transition-state theory on PBE0-D3(BJ) gives the gas-phase reaction La(OEt)3 → La(OH)(OEt)2 + C2H4 (remark: not checked against measurements) a log10(k∞/s⁻¹) at 200 °C of -16.5, a log10(k∞/s⁻¹) at 300 °C of -11.2 and a log10(k∞/s⁻¹) at 400 °C of -7.5. rev-vdW-DF2//r2SCAN+rVV10 gives a full inhibitor layer of 1,2-ethanedithiol (bound by ethanedithiol → C2H5S2* + ½ H2) on bare Cu(111) (1.48 nm² cell, 6.1 molecules per nm²) (remark: r2SCAN+rVV10 missed its lab check on layers' densities and losses) a mean energy of reaction per molecule of -1.27 eV and a ΔEr of re-attaching the weakest-held molecule of -1.50 eV. LAK on r2SCAN geometries predicts that a Ga atom (bonded to 5 O and 1 H; to 4 O without the defect; 1.87 Å from the defect) at interstitial H (charge -1; as H on metal; nearest metals Zn at 1.6 Å, Ga at 1.9 Å, Zn at 2.3 Å, Ga at 2.8 Å and Ga at 3.0 Å) in amorphous phase of In-Ga-Zn-O with 2:3:1 cation stoichiometry (remark: such values missed their lab check; a learned potential made the glass; usually not the lowest form at this charge) has a ⁷¹Ga quadrupole coupling constant (C_Q) of -18.7 MHz. r2SCAN+rVV10 gives the tetragonal polymorph of HfO₂ (P42/nmc) with silicon replacing 9.38% of the host cations (fully relaxed, single Hf₂₉Si₃O₆₄ SQS) (remark: this method missed its lab check; the polar phase is strongly distorted; the tetragonal cell is distorted, and is tetragonal only on average) a total energy difference with respect to the polar Pca2_1 polymorph of -50.1 meV per formula unit. HSE06-D3(BJ)//r2SCAN+rVV10 gives the reaction Ru(tmm)(CO)3 → Ru(tmm)(CO)2* + CO (Ru(tmm)(CO)3 = tricarbonyl(trimethylenemethane)ruthenium) at a full inhibitor layer of 3-hexyne (bound by hexyne + H* → C6H11*; 2.5 per nm²) on amorphous HfO₂ surface with an OH density of 6.7 nm⁻² (1.19 nm² periodic slab model) (remark: not checked against measurements; one patch of a glass that a learned potential made; the separated products may be too high) an E(separated products) − E(separated reactants) of 2.15 eV. HSE06-D3(BJ)//r2SCAN+rVV10 predicts that the reaction Si-H* + MoOCl4 → Si-MoOCl3* + HCl on 4H-SiC(0001) with 1 ML of H (one atop each surface Si) (0.98 nm² periodic slab model) (remark: r2SCAN+rVV10 missed its lab check on barriers; a lower path may exist; a spin crossing wasn't calculated; on the hexagonally stacked one of this polytype's two terraces) has a ΔETS (vs. separated reactants) of 1.96 eV. RPBE gives F in an interstitial site at the commensurate RuAl(110)/3C-SiC(111) interface with Si termination on the SiC side (interfacial solute density of one atom per 1.64 nm², 13:20 surface cells in coincidence at 16.1°, SiC side strained by 0.8% and -1.3%) (remark: the same calculation in r2SCAN missed its lab check; an idealized interface, with no sites tried inside the SiC) a change in ideal work of separation per segregant atom, Rice-Wang thermodynamic model, segregant on the RuAl fracture surface (negative if embrittling) of -1.49 eV. HSE06 on r2SCAN geometries predicts that an O vacancy (charge +1; the missing O was bonded to 1 In, 1 Ga and 2 Zn; nearest metals Ga at 1.7 Å, Zn at 2.1 Å, Zn at 2.2 Å, In at 2.4 Å and Zn at 3.5 Å) in amorphous phase of In-Ga-Zn-O with 4:2:3 cation stoichiometry (remark: not checked against measurements; a learned potential made the glass; this form is never the stable one in HSE06) has an rms EPR linewidth ΔB_rms (whole pattern, In, Ga and H hyperfine structure) of 74.4 mT, an RMS field spread σB of the whole In, Ga and H EPR hyperfine pattern about its center of gravity (largest single-nucleus contribution excluded) of 15.8 mT and a participation ratio (PR) of the spin density as a fraction of a roughly 170-atom cell of 0.038.